{"formula": "cubic molybdenum", "sg": "#229", "case": "Al_Mo + N_i defect complex, 108-site supercell, 1.83 Å apart, sharing 4 host neighbours, N beside 5 Mo", "xc": "r²SCAN", "change in the relaxation volume on pairing [Å³]": -2.4, "largest displacement of a host atom [Å]": 0.27, "Bader charge of Al [e]": 1.63, "shortest Al-Mo distance [Å]": 2.61, "displacement of Al off the lattice site [Å]": 0.36, "Bader charge of N [e]": -1.75}
{"formula": "cubic copper", "sg": "#225", "case": "pair of substitutional titanium atoms on the Cu sublattice, 108-site supercell, 4.40 Å apart, on lattice sites 4.37 Å apart, sharing 2 host neighbours", "xc": "r²SCAN", "change in the relaxation volume on pairing [Å³]": -0.2, "largest displacement of a host atom [Å]": 0.05, "Bader charge of Ti [e]": 1.38, "shortest Ti-Cu distance [Å]": 2.56, "displacement of Ti off the lattice site [Å]": 0.01}
{"formula": "cubic aluminum", "sg": "#225", "case": "Ti on one Al site paired with F displaced from the center of a second, vacant Al site, 108-site supercell, 3.61 Å apart, on lattice sites 4.88 Å apart, sharing 2 host neighbours, F beside 3 Al", "xc": "r²SCAN", "change in the relaxation volume on pairing [Å³]": -0.2, "largest displacement of a host atom [Å]": 0.15, "Bader charge of Ti [e]": 0.91, "shortest Ti-Al distance [Å]": 2.79, "displacement of Ti off the lattice site [Å]": 0.02, "Bader charge of F [e]": -1.05}
{"formula": "tetragonal copper dialuminide", "sg": "#140", "case": "Ti_Al + F_i defect complex, θ phase structure, 96-site supercell, 3.23 Å apart, sharing no host neighbours, F beside 2 Al", "xc": "r²SCAN", "change in the relaxation volume on pairing [Å³]": 0.8, "largest displacement of a host atom [Å]": 0.42, "shortest Ti-Al distance [Å]": 2.66, "displacement of Ti off the lattice site [Å]": 0.37, "shortest F-Al distance [Å]": 1.77}
{"formula": "hexagonal ruthenium", "sg": "#194", "case": "pair of substitutional titanium atoms on the Ru sublattice, 96-site supercell, 5.06 Å apart, on lattice sites 5.06 Å apart, sharing 1 host neighbour", "xc": "r²SCAN", "change in the relaxation volume on pairing [Å³]": 0.0, "largest displacement of a host atom [Å]": 0.03, "Bader charge of Ti [e]": 1.43, "shortest Ti-Ru distance [Å]": 2.64, "displacement of Ti off the lattice site [Å]": 0.01}
{"formula": "cubic silver", "sg": "#225", "case": "substitutional Ga-In pair (both on Ag sites), 108-site supercell, 5.04 Å apart, on lattice sites 5.03 Å apart, sharing 2 host neighbours", "xc": "r²SCAN", "change in the relaxation volume on pairing [Å³]": 0.8, "largest displacement of a host atom [Å]": 0.04, "Bader charge of Ga [e]": 0.27, "shortest Ga-Ag distance [Å]": 2.86, "displacement of Ga off the lattice site [Å]": 0.03, "Bader charge of In [e]": 0.46}
{"formula": "Ir", "sg": "Fm-3m", "case": "C-C pair (interstitial C), 108-site supercell, 4.11 Å apart, sharing 1 host neighbour, each C beside 6 Ir", "xc": "r²SCAN", "change in the relaxation volume on pairing [Å³]": 0.6, "largest displacement of a host atom [Å]": 0.16, "Bader charge of C [e]": -0.62, "shortest C-Ir distance [Å]": 1.96}